{"compound": "HfS2", "space_group": "R-3m", "system": "-1% uniaxial deformation along [0001]", "method": "HSE06+D3", "lattice parameter a [Å]": 3.619, "cell length c [Å]": 18.23, "crystal density [g/cm³]": 5.846, "mean distance to the closest neighbouring atom [Å]": 2.532, "min. S–1NN distance [Å]": 2.532, "longest S–X distance (X = first-shell neighbor) [Å]": 2.532, "experiment": "unstrained HfS2 (P-3m1): density = 6.03 g/cm³"}
{"compound": "MnHgSeTe", "space_group": "Cm", "method": "DFT-HSE06", "total magnetic moment per atom [Bohr magnetons per atom]": 0.0}
{"compound": "In2BP3", "space_group": "I-4m2", "system": "-3% uniaxial strain along [001]", "method": "SOGGA", "E(ε) − E(0) [meV atom⁻¹]": 5.766, "uniaxial tensile stress (negative in compression) [GPa]": -2.939}
{"compound": "TaMn4Ru", "space_group": "F-43m", "system": "+1% biaxial strain in the (111) plane", "method": "HISS", "remark": "doubtful: the cell isn't fully relaxed", "calculated band gap [eV]": 0.0}